## triclinic C10H18N2O7Zn [P-1]
r2SCAN+rVV10 shifted to the HSE06 gap results
threshold energy for direct absorption of 1 per micrometer: 4.83 eV
theoretical absorption onset relative to the band gap: 0.01 eV
threshold energy for direct absorption of 10 per micrometer: 4.92 eV
589 nm absorption coefficient due to k-conserving transitions: 0.00 per μm
η_max of an ideal 0.5 μm thick solar cell (direct transitions only): 0.0 %

## Ta3VS6 [P6322]
r2SCAN results
mean Bader basin volume V_Bader of Ta: 13.2 Å3
mean Bader basin volume V_Bader of V: 10.0 Å3
mean Bader basin volume V_Bader of S: 21.1 Å3

## hexagonal RuMg2Ge [P6_3/mmc]
r2SCAN results
CIE 1976 lightness: 75
CIELAB a*: 0.00
b*: 7
metric chroma C*_ab: 7

## cubic BiAu4Ba [F-43m]
r2SCAN results
Ba 5p orbital occupancy per atom: 6.0
Ba 5p-band center vs. E_F (occupied states): -13.42 eV
Au 5d orbital occupancy per atom: 9.8
Au 5d-band center vs. E_F (occupied states): -4.20 eV
Bi 6s orbital occupancy per atom: 1.9
Bi 6s-band center vs. E_F (occupied states): -10.75 eV

## tetragonal cesium tetraperoxotantalate(V) [I-42m]
r2SCAN results
electron DOS mass m_de: 2.1 mₑ
effective density of states in the conduction band at 300 K: 7.8e+19 per cm³
energy separation to the next conduction band: 0.24 eV
effective hole mass: 9.5 mₑ
density of states effective mass of holes: 13 mₑ
valence band effective density of states N_v at 300 K: 1.2e+21 per cm³

## orthorhombic La4NS3 [Cmmm]
r2SCAN results
mean Bader basin volume V_Bader of La: 22.2 Å3
mean Bader basin volume V_Bader of N: 18.5 Å3
mean Bader basin volume V_Bader of S: 27.8 Å3

## rhombohedral AuRh2Si4 [R-3m]
r2SCAN results
remark: metallic, and in good metals electrons carry most of the heat
bulk modulus divided by modulus of rigidity: 4.90
longitudinal acoustic velocity: 5.11 km/s
transverse acoustic velocity: 2.05 km/s
average acoustic velocity: 2.32 km/s
θ_Debye: 276 K
minimum lattice thermal conductivity: 0.82 W/(m K)

## orthorhombic InBa6Si2 [Immm]
r2SCAN results
volume: 43 A^3/atom

## orthorhombic RuTm2B6 [Pbam]
r2SCAN results
reflectance at 450 nm: 46 %
reflectance at 550 nm: 48 %
reflectance at 633 nm: 48 %
reflectance at 650 nm: 48 %

## orthorhombic C8H20Cl3NPd [Immm]
HSE06 results
theoretical energy gap: 3.4 eV

## tetragonal Ga2Rh5NbY2 [P4/mbm]
r2SCAN results
real permittivity ε′ at 633 nm: 1.8
dielectric loss factor ε″ at 633 nm wavelength: 19

## orthorhombic Zn5Ir2Ba [Immm]
r2SCAN results
σ_abs/V for a small spherical nanoparticle in water at λ = 400–700 nm: 24 μm²/μm³
σ_abs/V for a small spherical nanoparticle in water at λ = 700–1350 nm: 6.7 μm²/μm³